Simulation summary

An In atom (bonded to 5 O; 3.02 Å from the defect) at interstitial H (charge -1; as a hydroxyl; nearest metals In at 2.5 Å, Zn at 2.5 Å, In at 2.6 Å, In at 2.7 Å and In at 3.0 Å) in non-crystalline In-Zn oxide of metal composition In:Zn = 2:1 was studied in HSE06 on r2SCAN geometries (remark: such values missed their lab check, which had only other elements; a learned potential made the glass; it may ionize in a larger cell; metals trap two of the electrons, and in HSE06 such forms are almost never as stable as charge +1), where its quadrupole coupling C_Q of ¹¹⁵In equals 110 MHz.
Within LAK on r2SCAN geometries, an In atom (neighbours O at 2.11, 2.15, 2.17, 2.28 and 2.31 Å; H at 1.77 Å; nearest metal Ga at 3.04 Å; 1.77 Å from the defect) at interstitial H (charge -1; as H on metal; nearest metals In at 1.8 Å, In at 2.1 Å, Ga at 2.7 Å, In at 3.2 Å and Ga at 3.4 Å) in non-crystalline In-Ga oxide of metal composition In:Ga = 1:1 (remark: such values missed their lab check, which had only other elements; a learned potential made the glass; usually not the lowest form at this charge; includes a lasting rearrangement of the glass; the sign means little, as η is near 1) is found to have a quadrupole coupling C_Q of ¹¹⁵In of 259 MHz and a field-gradient asymmetry η of 0.93.
An In atom (bonded to 5 O; 2.38 Å from the defect) at an O vacancy (charge +2; the missing O was bonded to 4 In; nearest metals In at 2.4 Å, In at 2.4 Å, In at 2.6 Å, In at 2.7 Å and In at 3.6 Å) in non-crystalline In-Zn oxide of metal composition In:Zn = 5:1 was studied in HSE06 on r2SCAN geometries (remark: such values missed their lab check, which had only other elements; a learned potential made the glass; the sign means little, as η is near 1), where its quadrupole coupling C_Q of ¹¹⁵In equals -257 MHz.
Within LAK on r2SCAN geometries, an In atom (bonded to 5 O; to 6 O without the defect; 3.13 Å from the defect) at an O vacancy holding two H (charge +2; as one H on metal and a hydroxyl; the missing O was bonded to 4 In; nearest metals In at 2.2 Å, In at 2.2 Å, In at 2.2 Å, In at 2.7 Å and In at 3.8 Å) in non-crystalline In-Ga oxide of metal composition In:Ga = 3:1 (remark: such values missed their lab check, which had only other elements; a learned potential made the glass) is found to have a quadrupole coupling C_Q of ¹¹⁵In of -282 MHz.
An In atom (neighbours O at 1.99, 2.06, 2.09, 2.22 and 2.52 Å; nearest metal Ga at 2.99 Å; 2.46 Å from the defect) at an O vacancy (charge +2; the missing O was bonded to 4 In; nearest metals In at 2.3 Å, In at 2.4 Å, In at 2.5 Å, In at 2.8 Å and In at 3.0 Å) in non-crystalline In-Ga oxide of metal composition In:Ga = 2:1 was studied in LAK on r2SCAN geometries (remark: such values missed their lab check, which had only other elements; a learned potential made the glass), where its quadrupole coupling C_Q of ¹¹⁵In equals -351 MHz and its field-gradient asymmetry η equals 0.49.
An In atom (bonded to 5 O and 1 H; to 6 O without the defect; 2.28 Å from the defect) at an O vacancy holding two H (charge +2; as one H on metal and a hydroxyl; the missing O was bonded to 4 In; nearest metals In at 2.1 Å, In at 2.3 Å, In at 2.3 Å, In at 2.6 Å and Ga at 3.5 Å) in a-In–Ga–Zn–O with cation ratio In:Ga:Zn = 3:1:2 was studied in HSE06 on r2SCAN geometries (remark: such values missed their lab check, which had only other elements; a learned potential made the glass), where its quadrupole coupling C_Q of ¹¹⁵In equals -155 MHz.
An In atom (bonded to 5 O; to 4 O without the defect; 3.39 Å from the defect) at interstitial H (charge -1; as a hydroxyl; nearest metals In at 2.6 Å, In at 2.6 Å, In at 2.7 Å, Ga at 3.1 Å and In at 3.1 Å) in a-In–Ga–Zn–O with cation ratio In:Ga:Zn = 4:1:1 was studied in HSE06 on r2SCAN geometries (remark: such values missed their lab check, which had only other elements; a learned potential made the glass; metals trap two of the electrons, and in HSE06 such forms are almost never as stable as charge +1; includes a lasting rearrangement of the glass), where its quadrupole coupling C_Q of ¹¹⁵In equals 219 MHz.
An In atom (bonded to 6 O; 3.99 Å from the defect) at an O vacancy holding two H (charge +2; as one H on metal and a hydroxyl; the missing O was bonded to 2 In, 1 Ga and 1 Zn; nearest metals Zn at 2.0 Å, In at 2.2 Å, In at 2.3 Å, Ga at 2.5 Å and In at 3.4 Å) in amorphous In-Ga-Zn oxide (In:Ga:Zn = 1:2:1) was studied in HSE06 on r2SCAN geometries (remark: such values missed their lab check, which had only other elements; a learned potential made the glass), where its quadrupole coupling C_Q of ¹¹⁵In equals -277 MHz.
An In atom (bonded to 5 O; to 6 O without the defect; 2.49 Å from the defect) at an O vacancy holding two H (charge +2; as one H on metal and a hydroxyl; the missing O was bonded to 4 In; nearest metals In at 2.2 Å, In at 2.2 Å, In at 2.5 Å, Zn at 3.0 Å and In at 3.1 Å) in a-In–Ga–Zn–O with cation ratio In:Ga:Zn = 2:1:3 was studied in HSE06 on r2SCAN geometries (remark: such values missed their lab check, which had only other elements; a learned potential made the glass; includes a lasting rearrangement of the glass), where its quadrupole coupling C_Q of ¹¹⁵In equals 286 MHz.
An In atom (with a share of the trapped electrons; neighbours O at 2.13, 2.20, 2.24, 2.25 and 2.36 Å; nearest metal Ga at 2.97 Å; 2.1 Å from the defect) at an O vacancy with one H 2.4 Å away (charge -1; as H on metal; the missing O was bonded to 3 In and 1 Ga; the metals nearest to the vacant site are Ga at 1.4 Å, In at 1.9 Å, In at 2.1 Å, In at 2.5 Å and Ga at 3.4 Å) in amorphous InGaZnO4 was studied in LAK on r2SCAN geometries (remark: such values missed their lab check, which had only other elements; a learned potential made the glass; it may ionize in a larger cell; metals trap two of the electrons, and in HSE06 such forms are almost never as stable as charge +1), where its quadrupole coupling C_Q of ¹¹⁵In equals 155 MHz and its field-gradient asymmetry η equals 0.74.
An In atom (bonded to 6 O at 2.14 to 2.21 Å) in amorphous In-Ga-Zn oxide (In:Ga:Zn = 2:1:2) (defect-free, quenched sample 6) was studied in DFT-r2SCAN (remark: such values missed their lab check, which had only other elements; a learned potential made the glass), where its quadrupole coupling C_Q of ¹¹⁵In equals -104 MHz and its field-gradient asymmetry η equals 0.29.
An In atom (with a share of the trapped electrons; neighbours O at 2.04, 2.29, 2.41 and 2.55 Å; nearest metal In at 2.98 Å; 2.51 Å from the defect) at interstitial H (charge -1; as a hydroxyl; nearest metals In at 2.5 Å, In at 2.6 Å, In at 2.7 Å, In at 2.7 Å and In at 3.0 Å) in a-In–Ga–Zn–O with cation ratio In:Ga:Zn = 10:1:1 was studied in DFT-r2SCAN (remark: such values missed their lab check, which had only other elements; a learned potential made the glass; it may ionize in a larger cell; metals trap two of the electrons, and in HSE06 such forms are almost never as stable as charge +1; includes a lasting rearrangement of the glass), where its quadrupole coupling C_Q of ¹¹⁵In equals -517 MHz and its field-gradient asymmetry η equals 0.21.
An In atom (bonded to 6 O; 3.90 Å from the defect) at an O vacancy (charge 0; the missing O was bonded to 1 In, 1 Ga and 2 Zn; nearest metals Ga at 1.7 Å, Zn at 2.0 Å, In at 2.4 Å, Zn at 2.5 Å and Ga at 3.2 Å) in a-In–Ga–Zn–O with cation ratio In:Ga:Zn = 3:2:1 was studied in LAK on r2SCAN geometries (remark: such values missed their lab check, which had only other elements; a learned potential made the glass), where its quadrupole coupling C_Q of ¹¹⁵In equals 288 MHz.
An In atom (bonded to 5 O; 2.67 Å from the defect) at interstitial H (charge -1; as H on metal; nearest metals In at 1.8 Å, In at 2.7 Å, Zn at 2.9 Å, In at 2.9 Å and Zn at 3.5 Å) in non-crystalline In-Zn oxide of metal composition In:Zn = 1:1 was studied in LAK on r2SCAN geometries (remark: such values missed their lab check, which had only other elements; a learned potential made the glass; the structure isn't a minimum in HSE06; usually not the lowest form at this charge), where its quadrupole coupling C_Q of ¹¹⁵In equals -220 MHz.
Within HSE06 on r2SCAN geometries, an In atom (bonded to 6 O; 2.71 Å from the defect) at interstitial H (charge -1; as a hydroxyl; nearest metals Ga at 2.5 Å, Zn at 2.7 Å, In at 2.7 Å, Ga at 3.0 Å and In at 3.0 Å) in a-In–Ga–Zn–O with cation ratio In:Ga:Zn = 1:4:1 (remark: such values missed their lab check, which had only other elements; a learned potential made the glass; it may ionize in a larger cell; metals trap two of the electrons, and in HSE06 such forms are almost never as stable as charge +1; includes a lasting rearrangement of the glass) is found to have a quadrupole coupling C_Q of ¹¹⁵In of 141 MHz.
Within LAK on r2SCAN geometries, an In atom (bonded to 5 O; to 6 O without the defect; 2.16 Å from the defect) at an O vacancy with one H 3.5 Å away (charge -1; as H on metal; the missing O was bonded to 3 In and 1 Zn; the metals nearest to the vacant site are In at 1.9 Å, In at 2.2 Å, In at 2.2 Å, In at 2.4 Å and Zn at 2.9 Å) in amorphous In-Ga-Zn oxide (In:Ga:Zn = 4:2:3) (remark: such values missed their lab check, which had only other elements; a learned potential made the glass; it may ionize in a larger cell; metals trap two of the electrons, and in HSE06 such forms are almost never as stable as charge +1) is found to have a quadrupole coupling C_Q of ¹¹⁵In of -341 MHz.